Simulation summary

1. V-Fe-Ni compound V2FeNi6 in No. 12: DFT (r2SCAN) magnetization M 0.23 μ_B/atom
2. Ru-Pt compound RuPt2 in No. 63: DFT (r2SCAN) magnetization M 0.00 μ_B/atom
3. V6PtGe (vanadium platinum germanide) in No. 200: DFT (r2SCAN) magnetization M 0.00 μ_B/atom
4. Rb4CdPu3O12 (rubidium cadmium plutonium oxide) in No. 229: DFT (r2SCAN) magnetization M 0.30 μ_B/atom
5. Ca2NiTa2O8 (calcium nickel tantalum oxide) in No. 15: r2SCAN+U magnetization M 0.15 μ_B/atom
6. Y-Rh-Ir compound Y4RhIr3 in No. 123: DFT (r2SCAN) magnetization M 0.03 μ_B/atom
7. Ti-Nb compound Ti2Nb in No. 11: DFT (r2SCAN) magnetization M 0.05 μ_B/atom
8. LiNpVO6 (lithium neptunium vanadium oxide) in No. 2: DFT (r2SCAN) magnetization M 0.11 μ_B/atom